Simulation summary

Cs4HfS4 in I-42m by r2SCAN+rVV10 => mh (∥ ab) 4.4 m_e, c-axis hole mass mh,c 2.0 m_e
C₁₆H₁₈Cl₂N₂Pd in P-1, #2 by r2SCAN+rVV10 => mh* along a 7.8 m_e
CsLaIn2Cl6 in R3 by r2SCAN+rVV10 => mh (∥ ab) 3.7 m_e, c-axis hole mass mh,c 42 m_e
Mg₃Al₂Se₆ in R3, #146 by r2SCAN+rVV10 => mh (∥ ab) 4.1 m_e, c-axis hole mass mh,c 0.72 m_e
C₆H₁₈N₂O₆S₂Zn in C2/c, #15 by r2SCAN+rVV10 => hole effective mass at 16° from the c axis 14 m_e
C10H22PPt in P-1 by r2SCAN+rVV10 => effective mass of holes at 11° to the ab-plane normal 23 m_e
C₁₃H₆O₄S₅ in Cm, #8 by r2SCAN+rVV10 => effective mass of holes at 5° to the ab-plane normal 1.9 m_e, hole effective mass at 5 degrees from the crystallographic a direction 7.3 m_e
NaBa₄Ru₃O₁₂ in P6₃mc, #186 by r2SCAN meta-GGA => mh (∥ ab) 13 m_e
Cs₃CePm₃S₈ in R-3m, #166 by r2SCAN+rVV10 => mh (∥ ab) 1.1 m_e, c-axis hole mass mh,c 1.7 m_e
PbTe (lead telluride) in Cmcm, #63 by r2SCAN+rVV10 => mh* along a 0.11 m_e, c-axis hole mass mh,c 0.19 m_e, b-axis hole effective mass 1.9 m_e; vs experimental value: PbTe (halite, Fm-3m): hole mass = 0.2 m_e (300 K); PbTe (rock salt, Fm-3m): hole mass = 0.2 m_e
Pt₂SeS in P-4m2, #115 by r2SCAN meta-GGA => mh (∥ ab) 0.73 m_e, c-axis hole mass mh,c 1.5 m_e
K₂Na₄Ge₂O₇ in P2₁, #4 by r2SCAN meta-GGA => hole mass 3° off [101] 15 m_e
Na5CoO2(CO3) in P2 by r2SCAN+U => mh* along a 7.0 m_e
C8H8Cl2CuN4O8 in C2/c by r2SCAN+rVV10 => c-axis hole mass mh,c 3.6 m_e, b-axis hole effective mass 21 m_e
Li₈Mn₄O₁₁ in P1, #1 by r2SCAN+U => mh* along a 6.5 m_e, effective mass of holes at 3° to the ab-plane normal 40 m_e
LiBiSe2 in R-3m by r2SCAN meta-GGA => mh (∥ ab) 1.2 m_e, c-axis hole mass mh,c 0.58 m_e